Formula; Space group; Case; Theory; Remark; Formation enthalpy [eV atom⁻¹]; experimental value
CrSrS2; P4/nmm; -; PBEsol; -; -1.23; -
Cu2PdMg4; R-3m; -; r2SCAN; -; -0.22; -
Au8Mg; I4/mmm; -; r2SCAN; -; -0.19; -
lanthanum lutetium oxide; P2/c; -; r2SCAN; doubtful: it includes the strain energy of another functional's geometry; -3.76; -
WCrTa2N2; P21/m; -; MS-PBEl; doubtful: it includes the strain energy of another functional's geometry; -0.63; -
Zr2NbB4; Immm; -; MS-B86bl; doubtful: it includes the strain energy of another functional's geometry; -0.79; -
Mo5Ta2; C2/m; -; PBEsol; -; -0.14; -
IrGe2; Fm-3m; -; PBEsol; -; -0.27; -
Al3Se2; R-3m; -; HSE06; -; -0.32; -
Mn3Zn3Se2Te4; P3m1; -; PBEsol; -; -0.17; -
Cd2Os2LaC; P4/mmm; -; r2SCAN; -; 0.08; -
B7NAs6; I-4m2; -; PET-OMat-S (machine-learned potential); -; 0.09; -
IrTi3; Immm; -; SevenNet-0 (machine-learned potential); -; -0.60; -
PtW8; I4/mmm; -; r2SCAN; -; 0.11; -
LaIrPd; Imma; -; PBEsol; -; -0.70; -
PbHf2KSe6; C2/c; -; PBEsol; -; -0.99; -
InCuAuNi; P4222; -; r2SCAN-L; doubtful: it includes the strain energy of another functional's geometry; -0.05; -
Cs2GeCl2At2; I4/mmm; -; HSE06; -; -1.42; -
Ga3B2As4Sb; Cm; -; r2SCAN; -; -0.14; -
MgPd2Y3; P4/mmm; -; HSE06; doubtful: it includes the strain energy of another functional's geometry; -0.71; -
Mn2NiCo; P-6m2; -; PBEsol; doubtful: two programs disagree under PBEsol; 0.00; -
Zr4Mo4SiGe3; Pm; -; r2SCAN; -; -0.68; -
CuPt-ordered GaInSb2; R3m; -; LAK; -; -0.29; -
LaFBr2; P63/mmc; -; r2SCAN+D3(BJ); -; -3.22; -
Ni3Al; I4/mmm; -; PBEsol; -; -0.41; Ni3Al (L1_2, Pm-3m): formation enthalpy -36.6 kcal/mol
PbMg2SrTe4; P2/m; -; PBEsol; -; -0.92; -
MoPt3Co2; P-6m2; -; AM05; doubtful: it includes the strain energy of another functional's geometry; -0.03; -
Sn3La6Se2; I4/mmm; -; r2SCAN; -; -1.08; -
Zn2Au4ScMg; R-3m; R-3m order with 50% unlike pairs; LDA; doubtful: it includes the strain energy of another functional's geometry; -0.50; -
InTe2; C2/m; -; r2SCAN; doubtful: it relaxed to a cell whose proportions differ from the given one's by over 8%; -0.29; -
C20H8Se2; P21/c; -; r2SCAN+D3(BJ)-ATM; -; 0.03; -
Na2CsAs; R3m; -; r2SCAN+D3(BJ); doubtful: it includes the strain energy of another functional's geometry; -0.48; -